formula, space group, system, theory, remark, result
BiAgCs2Br6 double perovskite, -, "uniaxially strained by -2.25% along [111], zero transverse strain", PET-MAD-S 1.6 (machine-learned potential), -, strain energy 2.034 meV per atom; stress along the uniaxial loading direction (positive for tension) -0.814 GPa
Fe2S3, R-3c, +3% uniaxial strain along [0001], r²SCAN, -, strain energy 6.832 meV per atom; stress along the uniaxial loading direction (positive for tension) 4.781 GPa
Cd4CaBaSb4, "P2/m, #10", "uniaxially strained by +4.5% along [010], zero transverse strain", PET-OMat-S (machine-learned potential), -, strain energy 12.10 meV per atom; stress along the uniaxial loading direction (positive for tension) 2.607 GPa
SrPSe3, "P2_1/c, #14", "(001) biaxial strain, ε = -0.75%", PET-MAD-S 1.6 (machine-learned potential), -, strain energy 0.349 meV per atom; direction-averaged in-plane stress σ_ip (positive for tension) -0.284 GPa
SnSi6Ge7, "R3m, #160", "uniaxially strained by +2% along [0001], zero transverse strain", PET-MAD-S 1.6 (machine-learned potential), -, strain energy 3.975 meV per atom; stress along the uniaxial loading direction (positive for tension) 2.835 GPa
Nb2ZrHf2N5, "R-3m, #166", "(0001) biaxial strain, ε = +2%", MACE-MPA-0 (machine-learned potential), -, strain energy 9.240 meV per atom; direction-averaged in-plane stress σ_ip (positive for tension) 6.411 GPa
TaZn2, Cmmm, -1.6% uniaxial strain along [001], PET-OMat-S (machine-learned potential), -, strain energy 1.834 meV per atom; stress along the uniaxial loading direction (positive for tension) -2.235 GPa
GeSi3, P-4m2, +3% biaxial strain in the (100) plane, PBE, -, strain energy 21.45 meV per atom; direction-averaged in-plane stress σ_ip (positive for tension) 5.171 GPa
NiPtCo2, "C2/m, #12", "(001) biaxial strain, ε = +2.4%", PBEsol, doubtful, strain energy 14.56 meV per atom
Mo2S3Se, P3m1, +1.5% uniaxial strain along [1-100], rSCAN, doubtful: it includes the strain energy of another functional's geometry, strain energy -1.234 meV per atom
B2AsSb, "P-4m2, #115", "ε_biax = +2% in the (001) plane, all other strains zero", r²SCAN, -, strain energy 10.94 meV per atom; direction-averaged in-plane stress σ_ip (positive for tension) 5.343 GPa
SnAgCu2, "Fm-3m, #225", "ε_biax = +2.25% in the (001) plane, all other strains zero", MACE-MPA-0 (machine-learned potential), -, strain energy 8.936 meV per atom; direction-averaged in-plane stress σ_ip (positive for tension) 3.741 GPa
La4N3F3, "P2/m, #10", "ε_biax = -4.5% in the (001) plane, all other strains zero", PET-MAD-S 1.6 (machine-learned potential), -, strain energy 51.27 meV per atom; direction-averaged in-plane stress σ_ip (positive for tension) -11.35 GPa
LiOH, P4/nmm, +1% biaxial strain in the (001) plane, PET-OMat-S+D3(BJ) (machine-learned potential), -, strain energy 0.488 meV per atom; direction-averaged in-plane stress σ_ip (positive for tension) 0.883 GPa
Hf2TiCN2, Imm2, +2.25% biaxial strain in the (001) plane, SevenNet-0 (machine-learned potential), -, strain energy 15.47 meV per atom; direction-averaged in-plane stress σ_ip (positive for tension) 9.569 GPa
ordered Sn0.5Ge0.5O2, "Cmmm, #65", "ε_biax = +3% in the (001) plane, all other strains zero", PBEsol, -, strain energy 23.44 meV per atom; direction-averaged in-plane stress σ_ip (positive for tension) 10.91 GPa
ordered GaP0.6As0.4, "R3m, #160", "uniaxially strained by +1% along [0001], zero transverse strain", PBEsol, -, strain energy 0.920 meV per atom; stress along the uniaxial loading direction (positive for tension) 1.589 GPa
Na2GeO3, "Cmc2_1, #36", "(001) biaxial strain, ε = +1.5%", r²SCAN, -, strain energy 2.469 meV per atom; direction-averaged in-plane stress σ_ip (positive for tension) 1.963 GPa
ordered Ge0.8Si0.2, "Imma, #74", "(010) biaxial strain, ε = -2%", PBE, -, strain energy 9.288 meV per atom; direction-averaged in-plane stress σ_ip (positive for tension) -3.272 GPa
4H-Ge, "P6_3/mmc, #194", "(0001) biaxial strain, ε = -4.5%", PET-OMAD-S (machine-learned potential), -, strain energy 46.04 meV per atom; direction-averaged in-plane stress σ_ip (positive for tension) -7.636 GPa
Sn2Au2CuAg, "Immm, #71", uniaxial strain ε = -1.5% along [001], PET-OMat-S (machine-learned potential), -, strain energy 1.019 meV per atom; stress along the uniaxial loading direction (positive for tension) -1.116 GPa
BiPb11, "Pmm2, #25", uniaxial strain ε = -1.6% along [001], optB88-vdW, "doubtful: the k-mesh, or the interpolation on it, may be too coarse", strain energy 1.218 meV per atom; stress along the uniaxial loading direction (positive for tension) -0.799 GPa
C, R-3m, -2% biaxial strain in the (0001) plane, LDA, -, strain energy 29.72 meV per atom; direction-averaged in-plane stress σ_ip (positive for tension) -28.01 GPa
PdCo3Te4, "P2/m, #10", "(100) biaxial strain, ε = -1.2%", MACE-MPA-0 (machine-learned potential), -, strain energy 3.388 meV per atom; direction-averaged in-plane stress σ_ip (positive for tension) -2.403 GPa
ordered Hf0.5Ti0.5O2, "C2/m, #12", "(001) biaxial strain, ε = +1.5%", PBEsol, -, strain energy 6.356 meV per atom; direction-averaged in-plane stress σ_ip (positive for tension) 5.082 GPa
ZnBe2F6, "C222, #21", "ε_biax = +2.4% in the (001) plane, all other strains zero", PBEsol, -, strain energy 4.521 meV per atom; direction-averaged in-plane stress σ_ip (positive for tension) 2.175 GPa
NbGaCs4Br12, "R-3m, #166", uniaxial strain ε = +0.5% along [1-100], PBE, -, strain energy 0.014 meV per atom; stress along the uniaxial loading direction (positive for tension) 0.044 GPa
Ti2HfPb3O9, "P-3m1, #164", "(10-10) biaxial strain, ε = -1%", MACE-MPA-0 (machine-learned potential), -, strain energy 2.084 meV per atom; direction-averaged in-plane stress σ_ip (positive for tension) -2.536 GPa
Ni2PtMn, "Pmm2, #25", "(001) biaxial strain, ε = +2%", SevenNet-0 (machine-learned potential), doubtful: this method may have relaxed the cell to another structure than the given one, strain energy 3.585 meV per atom; direction-averaged in-plane stress σ_ip (positive for tension) 3.942 GPa
MoWSeSTe2, "P3m1, #156", "ε_biax = +4.5% in the (0001) plane, all other strains zero", rev-vdW-DF2, -, strain energy 49.59 meV per atom; direction-averaged in-plane stress σ_ip (positive for tension) 7.431 GPa
In2CaSi2, "P4mm, #99", "ε_biax = +3% in the (001) plane, all other strains zero", PBEsol, -, strain energy 14.94 meV per atom; direction-averaged in-plane stress σ_ip (positive for tension) 2.959 GPa
Ag6InSn, P4/mmm, +2% biaxial strain in the (100) plane, PBE, -, strain energy 1.567 meV per atom; direction-averaged in-plane stress σ_ip (positive for tension) 0.824 GPa